Calculated properties

GePbS2Sn4Te4 (space group Cm); SOGGA; energy of mixing from Sn2GeSTe2 and Sn2PbSTe2 in the P3m1 structure 1.956 meV/atom